{"compound": "diamond cubic Si", "space_group": "Fd-3m", "system": "Au on Si's site next to interstitial F, charge +1, spin 1/2, about Cs symmetry, nucleus: Si with 3 Si at 2.34 Å and 1 Au at 2.46 Å, with the most spin", "method": "DFT-HSE06", "remark": "the isotropic part lacks core polarization", "²⁹Si principal hyperfine coupling constant (smallest in magnitude) [MHz]": -53.2, "median-magnitude eigenvalue of A(²⁹Si) [MHz]": -53.7, "²⁹Si principal hyperfine coupling constant of largest magnitude [MHz]": -167}
{"compound": "4H-SiC", "space_group": "P63mc", "system": "interstitial C, 4H polytype, charge +1, spin 1/2, about C1 symmetry, nucleus: Si with 4 C at 1.83 to 1.87 Å, 1.83 Å from the atom with the most spin", "method": "DFT-HSE06", "remark": "the isotropic part lacks core polarization", "²⁹Si principal hyperfine coupling constant (smallest in magnitude) [MHz]": -14.4, "median-magnitude eigenvalue of A(²⁹Si) [MHz]": -14.8, "²⁹Si principal hyperfine coupling constant of largest magnitude [MHz]": -21.8}
{"compound": "β-Si3N4", "space_group": "P63/m", "system": "P_{N}, charge +1, spin 1/2, on the N site with 3 Si at a mean 1.73 Å, about C3h symmetry, nucleus: Si with 4 N at 1.72 to 1.74 Å, 3.97 Å from the atom with the most spin, mean of 6 alike", "method": "DFT-HSE06", "remark": "this charge is never the stable one; the isotropic part lacks core polarization", "²⁹Si principal hyperfine coupling constant (smallest in magnitude) [MHz]": -0.18, "median-magnitude eigenvalue of A(²⁹Si) [MHz]": -0.31, "²⁹Si principal hyperfine coupling constant of largest magnitude [MHz]": -0.87}
{"compound": "alpha-quartz SiO2", "system": "Be_{Si}, charge -1, spin 1/2, about C1 symmetry, nucleus: Si with 4 O at 1.61 to 1.62 Å, 1.61 Å from the atom with the most spin", "method": "DFT-HSE06", "remark": "the isotropic part lacks core polarization", "²⁹Si principal hyperfine coupling constant (smallest in magnitude) [MHz]": 19.8, "median-magnitude eigenvalue of A(²⁹Si) [MHz]": 20.0, "²⁹Si principal hyperfine coupling constant of largest magnitude [MHz]": 22.7}